Calculated properties

AlTeI (Pbca)
functional: HSE06 hybrid DFT
calculated energy gap: 3.6 eV